Computed values

Calculations on a surface Ga atom (bonded to 3 N, and to C of the adsorbate; 0.1 Å below the adsorbate-free surface's top heavy atom) beside intact adsorbed acetylacetone (enol) on bare GaN(10-10) (coverage 1.01 per nm²) with HSE06 ΔSCF on r²SCAN+rVV10 geometries (remark: its lab check passed, but had no case like this; its calibration, in a metal, may not carry over; at best metastable, as a reacted form is lower) yield an E_B(Ga 2p3/2) (adsorbate-free surface E_vac = 0, calibrated to one experimental line) of 1122.01 eV.

Calculations on a Ga atom (in C2H6Ga; bonded to 2 C, and to 2 F of the surface) of reacted GaMe3 (split into C2H6Ga (on Al and F) and CH3 (on Al)) on AlN(0001), with three F for every four top Al atoms (coverage 1.00 per nm²) with HSE06 ΔSCF on r²SCAN+rVV10 geometries (remark: its lab check passed, but had no case like this; the slab has an unscreened polarization field; the slab's own field lowers the top's lines by roughly 0.55 eV against the substrate's; its calibration, in a metal, may not carry over; other products may be lower) yield an E_B(Ga 2p3/2) (adsorbate-free surface E_vac = 0, calibrated to one experimental line) of 1124.48 eV.

With HSE06 ΔSCF on r²SCAN+rVV10 geometries, we obtain for a Ga atom (in CH3Ga; bonded to C, and to 4 O of the surface) of the adsorbed product of the step O-H* + O-GaMe2* → (O)2GaMe* + CH4 (earlier: GaMe3 binds at O-H and loses Me as CH4) on hydroxylated rutile SnO2(110), with 4.7 terminal OH and 4.7 bridging OH per nm² (coverage 0.78 per nm²) (remark: its lab check passed, but had no case like this; its calibration, in a metal, may not carry over; the product may have lower forms) an E_B(Ga 2p3/2) (adsorbate-free surface E_vac = 0, calibrated to one experimental line) of 1123.25 eV.

With PBEsol ΔSCF on r²SCAN+rVV10 geometries, we obtain for a Ga atom (bonded to 3 C, and to O of the surface) of intact adsorbed GaEt3 on amorphous Al2O3 with 7.2 F per nm² (coverage 0.90 per nm²) (remark: its lab check passed, but had no case like this; one small patch, and a learned potential made the glass; the surface is metastable, as it has a lower form; its calibration, in a metal, may not carry over; a bond of the surface opens) an E_B(Ga 2p3/2) (adsorbate-free surface E_vac = 0, calibrated to one experimental line) of 1123.67 eV.

With PBEsol ΔSCF on r²SCAN+rVV10 geometries, we obtain for a Ga atom (bonded to 3 Cl, and to Co of the surface) of intact adsorbed GaCl3 on Si-terminated bare CoSi2(111) surface (outermost trilayer Si-Co-Si) (coverage 0.91 per nm²) (remark: its lab check passed, but had no case like this; partly dissociated, with a bond stretched by over 18%; its calibration, in a metal, may not carry over; at best metastable, as a reacted form is lower) a Ga 2p3/2 BE (vs. E_F, one-point calibration to experiment) of 1117.32 eV.

With PBEsol ΔSCF on r²SCAN+rVV10 geometries, we obtain for a surface Ga atom (bonded to 3 O, and to C of the adsorbate; 0.3 Å above the adsorbate-free surface's top heavy atom) beside reacted AlMe2(OiPr) (split into C4H10AlO (on Ga and O) and CH3 (on Ga)) on bare β-Ga2O3(010) (coverage 0.73 per nm²) (remark: its lab check passed, but had no case like this; the surface is metastable, as it has a lower form; its calibration, in a metal, may not carry over; other products may be lower) an E_B(Ga 2p3/2) (adsorbate-free surface E_vac = 0, calibrated to one experimental line) of 1122.93 eV.

Calculations on a surface Ga atom (bonded to 3 As, and to 2 O of the adsorbate; 2.1 Å below the adsorbate-free surface's top heavy atom) beside reacted O3 (split into O2 (on As and Ga) and O (on As and Ga)) on bare In0.5Ga0.5As(110) (coverage 0.69 per nm²) with r²SCAN ΔSCF on r²SCAN+rVV10 geometries (remark: its lab check passed, but had no case like this; the alloy is an ordered stand-in; its calibration, in a metal, may not carry over; other products may be lower) yield an E_B(Ga 2p3/2) (adsorbate-free surface E_vac = 0, calibrated to one experimental line) of 1121.92 eV.

With HSE06 ΔSCF on r²SCAN+rVV10 geometries, we obtain for a Ga atom (bonded to 3 Cl, and to O of the surface) of intact adsorbed GaCl3 on α-quartz SiO2(0001) with a geminal silanol surface concentration of 9.7 × 10¹⁴ cm⁻² (coverage 0.70 per nm²) (remark: its lab check passed, but had no case like this; its calibration, in a metal, may not carry over) an E_B(Ga 2p3/2) (adsorbate-free surface E_vac = 0, calibrated to one experimental line) of 1124.50 eV.

With PBEsol ΔSCF on r²SCAN+rVV10 geometries, we obtain for a Ga atom (in CH3Ga; bonded to C, and to 3 O of the surface) of the adsorbed product of the step O-H* + O-GaMe2* → (O)2GaMe* + CH4 (earlier: GaMe3 binds at O-H and loses Me as CH4) on hydroxylated (0001) slab of wurtzite ZnO (bridging OH: 5.6 nm⁻²) (coverage 0.92 per nm²) (remark: its lab check passed, but had no case like this; the slab has an unscreened polarization field; the slab's own field lowers the top's lines by roughly 0.2 eV against the substrate's; its calibration, in a metal, may not carry over; the product may have lower forms) an E_B(Ga 2p3/2) (adsorbate-free surface E_vac = 0, calibrated to one experimental line) of 1119.85 eV.

With RPBE ΔSCF on r²SCAN+rVV10 geometries, we obtain for a Ga atom (in a molecule with no bond to the surface; bonded to 3 C) of intact adsorbed GaEt3 on bare Rh(111) (coverage 1.01 per nm²) (remark: its lab check passed, but had no case like this; its calibration, in a metal, may not carry over; at best metastable, as a reacted form is lower; a charge-transfer final state, so the main line may lie higher) a Ga 2p3/2 BE (vs. E_F, one-point calibration to experiment) of 1117.01 eV.

Calculations on a Ga atom (bonded to 3 F, and to Cu of the surface) of intact adsorbed GaF3 on bare Cu(111) (coverage 1.14 per nm²) with RPBE ΔSCF on r²SCAN+rVV10 geometries (remark: its lab check passed, but had no case like this; its calibration, in a metal, may not carry over) yield a Ga 2p3/2 BE (vs. E_F, one-point calibration to experiment) of 1116.21 eV.

With r²SCAN ΔSCF on r²SCAN+rVV10 geometries, we obtain for a Ga atom (in C2H6Ga; bonded to 2 C, and to 2 O of the surface) of the adsorbed product of the step O-H* + GaMe3 → O-GaMe2* + CH4 on hydroxylated monoclinic ZrO2(-111), with 4.5 bridging OH per nm² (coverage 0.75 per nm²) (remark: its lab check passed, but had no case like this; its calibration, in a metal, may not carry over; the product may have lower forms) an E_B(Ga 2p3/2) (adsorbate-free surface E_vac = 0, calibrated to one experimental line) of 1121.30 eV.

Calculations on a Ga atom (bonded to 3 C, and to O of the surface) of intact adsorbed GaMe3 on (0001) face of beta-Si3N4 bearing 6.0 OH and 6.0 NH species per square nanometre (coverage 0.67 per nm²) with HSE06 ΔSCF on r²SCAN+rVV10 geometries (remark: its lab check passed, but had no case like this; the surface is metastable, as it has a lower form; its calibration, in a metal, may not carry over) yield an E_B(Ga 2p3/2) (adsorbate-free surface E_vac = 0, calibrated to one experimental line) of 1121.99 eV.